Calculated properties

Compound & Symmetry & Case & Method & Remark & Result \\
\hline
Dy2O3 & Ia-3 & Ru on Dy's site, on the 8a site with 6 O neighbours at a mean 2.28 Å & DD-RSH-CAM & less sure for a partly filled d or f shell; the host's gap may be too wide & transition level above valence band (-1/-2) 6.12 eV; transition level below conduction band (-1/-2) 0.60 eV \\
an adatom of Al on free-standing monolayer GaTe & - & - & r²SCAN+rVV10 & depends on the cell's size; the same atoms are lower as another defect; such values missed their lab check & transition level above valence band (0/-1) 2.00 eV; transition level below conduction band (0/-1) -0.15 eV; transition level relative to the vacuum level (0/-1) -3.54 eV \\
monoclinic zirconium oxide & - & nearest-neighbor $\mathrm{Mg_{Zr}}$–$\mathrm{N_{O}}$ pair, charge-state-specific ground-state geometry & DD-r²SCAN & not checked against measurements & transition level above valence band (+2/+1) 2.51 eV; pressure coefficient of the transition level's height above the valence band (+2/+1) -8 meV/GPa; pressure coefficient of the transition level's depth below the conduction band (+2/+1) 10 meV/GPa \\
Ir_i in amorphous MgSiO$_{3}$ & - & ensemble mean over amorphous models, lowest-energy site in each & PBEsol on r²SCAN geometries & not checked against measurements; a learned potential made the glass & transition level above valence band (+3/+2) 1.20 eV; transition level above valence band (+2/0) 1.41 eV; transition level above valence band (0/-1) 2.24 eV \\
zinc monoxide & - & $\mathrm{Ir_{Zn}}$ center, μ$_{tot}$(q = +3) = 0 μB, μ$_{tot}$(q = +2) = 1 μB & HSE06 & - & transition level above valence band (+3/+2) 0.72 eV; transition level below conduction band (+3/+2) 1.83 eV \\
HfSiO4 & I41/amd & interstitial Mn & G₀W₀@r²SCAN + r²SCAN relaxation energies & a lower state may be missing; less sure for a partly filled d or f shell; a charge may not be stable; the host's gap may be too narrow; not converged with the cell's size; not checked against measurements & transition level above valence band (-2/-3) 6.58 eV \\
Nb interstitial within a freestanding 2H-WSe$_{2}$ monolayer & - & - & rev-vdW-DF2 & the same atoms are lower as another defect; such values missed their lab check & transition level above valence band (+1/0) 0.83 eV; transition level below conduction band (+1/0) 0.77 eV; transition level relative to the vacuum level (+1/0) -4.48 eV; transition level above valence band (0/-1) 1.37 eV; transition level below conduction band (0/-1) 0.23 eV; transition level relative to the vacuum level (0/-1) -3.95 eV \\
Y$_{3}$Al$_{5}$O$_{12}$ garnet & - & $\mathrm{Li_{Al}}$ center, Wyckoff position 24d, coordinated by 4 O at an average distance of 1.77 Å & r²SCAN with HSE06 band edges + a polaron self-interaction correction & the host's gap may be too narrow; the carriers probably lie mostly on the host's atoms & transition level above valence band (-1/-2) 2.15 eV; transition level below conduction band (-1/-2) 4.11 eV \\
Al$_{2}$SbAs & P$\bar{4}$m2 & $\mathrm{Cr_{i}}$ center, alloy with ordered site occupancies & DD-RSH-CAM & a lower state may be missing; spin-orbit coupling matters here, and is left out; less sure for a partly filled d or f shell; a charge may not be stable; this method missed its lab check & transition level above valence band (+2/+1) 0.25 eV; transition level below conduction band (+2/+1) 1.17 eV \\
adjacent Nb_Mo–C_S complex in free-standing monolayer 2H-MoS$_{2}$ & - & - & dielectric-dependent range-separated hybrid r²SCAN & such values missed their lab check & transition level above valence band (+1/0) 0.35 eV; transition level below conduction band (+1/0) 2.40 eV; transition level relative to the vacuum level (+1/0) -6.31 eV; transition level above valence band (0/-1) 1.17 eV; transition level below conduction band (0/-1) 1.59 eV; transition level relative to the vacuum level (0/-1) -5.49 eV \\
alpha-quartz germanium oxide & P3$_{1}$21 & $\mathrm{Mg_{Ge}}$ center, μ$_{tot}$(q = -1) = 1 μB, μ$_{tot}$(q = -2) = 0 μB & DD-r²SCAN & - & transition level above valence band (-1/-2) 4.21 eV; transition level below conduction band (-1/-2) 3.61 eV \\
aluminium nitride & - & nearest-neighbor $\mathrm{C_{N}}$–$\mathrm{V_{Al}}$ pair, N↑ − N↓ equivalent to 1 μB at q = +1 and 0 μB at q = 0, higher-lying local minimum at q = +1 & HISS & it has rearranged away from the named sites; one charge is never the lowest (negative U); the same atoms are lower as another defect; this method missed its lab check & transition level above valence band (+1/0) 2.53 eV; transition level below conduction band (+1/0) 4.09 eV \\
Pt_i in a-SiN:H ([H] = 20 at.%) & - & ensemble mean over amorphous models, lowest-energy site in each & HSE06 on r²SCAN geometries & not checked against measurements; the glass is a bond-switching model; charge or spin leaves the guest in some cells & transition level above valence band (0/-1) 3.78 eV \\
α-quartz silicon(IV) oxide & - & nearest-neighbor $\mathrm{Hf_{Si}}$–$\mathrm{H_{i}}$ pair, charge-state-specific ground-state geometry & DD-r²SCAN & not checked against measurements & transition level above valence band (+1/-1) 6.61 eV; pressure coefficient of the transition level's height above the valence band (+1/-1) 40 meV/GPa; pressure coefficient of the transition level's depth below the conduction band (+1/-1) 89 meV/GPa \\
gallium mononitride & - & nearest-neighbor $\mathrm{Fe_{Ga}}$–$\mathrm{N_{i}}$ pair, μ$_{tot}$(q = +2) = 4 μB, μ$_{tot}$(q = +1) = 3 μB & HSE06 & may be a broken-symmetry spin state & transition level above valence band (+2/+1) 0.29 eV; transition level below conduction band (+2/+1) 2.92 eV \\
rhombohedral barium titanium oxide & R3m & $\mathrm{Ir_{Ba}}$ center & HSE06 & spin-orbit coupling matters here, and is left out; less sure for a partly filled d or f shell; the host's gap is unsure & transition level above valence band (+5/+4) 0.61 eV; transition level below conduction band (+5/+4) 3.55 eV \\
zinc-blende GaAs & F-43m & Si on As's site next to a vacancy of As, net spin 0 μB at charge +2 and 1 μB at charge +1 & HSE06 & one charge is never the lowest (negative U) & transition level above valence band (+2/+1) 0.45 eV; transition level below conduction band (+2/+1) 0.90 eV \\
c-boron monoarsenide & - & nearest-neighbor $\mathrm{C_{As}}$–$\mathrm{V_{B}}$ pair, charge-state-specific ground-state geometry & HSE06 & the spin is unsure; not checked against measurements & transition level above valence band (-1/-2) 1.11 eV; pressure coefficient of the transition level's height above the valence band (-1/-2) -3 meV/GPa; pressure coefficient of the transition level's depth below the conduction band (-1/-2) -4 meV/GPa \\
ScAl7N8 & Cm & Gd on Al's site, an ordered alloy, on the 2a site with 4 N neighbours at a mean 1.91 Å & DD-RSH-CAM & a charge may not be stable; 4f levels left out & transition level above valence band (0/-1) 5.91 eV; transition level below conduction band (0/-1) 0.09 eV \\
hexagonal lanthanum(III) oxide & P$\bar{3}$m1 & $\mathrm{Sn_{La}}$ center, N↑ − N↓ equivalent to 0 μB at q = -1 and 1 μB at q = -2, higher-lying local minimum at q = -1 & r2SCAN & one charge is never the lowest (negative U); one charge would lose its carrier to a band; the host itself traps this carrier about as well; this method missed its lab check & transition level above valence band (-1/-2) 4.25 eV; transition level below conduction band (-1/-2) -0.02 eV \\
GaAl$_{7}$N$_{8}$ & Cm & $\mathrm{Ir_{Ga}}$ center, alloy with ordered site occupancies & r²SCAN with HSE06 band edges & spin-orbit coupling matters here, and is left out; less sure for a partly filled d or f shell; a charge may not be stable; an unsure finite-size correction; the host's gap may be too narrow & transition level above valence band (-2/-3) 5.10 eV; transition level below conduction band (-2/-3) 0.13 eV \\
GaAlSb$_{2}$ & P$\bar{4}$m2 & $\mathrm{Ni_{Ga}}$ center, alloy with ordered site occupancies & HSE06 & spin-orbit coupling matters here, and is left out; may be too deep; less sure for a partly filled d or f shell; this method missed its lab check & transition level above valence band (0/-1) 0.20 eV; transition level below conduction band (0/-1) 0.90 eV \\
Ru_i in amorphous TiSi$_{2}$O$_{6}$ & - & ensemble mean over amorphous models, lowest-energy site in each & HSE06 on r²SCAN geometries & not checked against measurements; a learned potential made the glass; an electronic state is unsure & transition level above valence band (0/-1) 4.60 eV \\
rutile tin(IV) oxide & P4$_{2}$/mnm & $\mathrm{Co_{Sn}}$ center, charge-state-specific ground-state geometry & r2SCAN & not checked against measurements & transition level above valence band (0/-1) 1.10 eV; pressure coefficient of the transition level's height above the valence band (0/-1) 42 meV/GPa; pressure coefficient of the transition level's depth below the conduction band (0/-1) 12 meV/GPa \\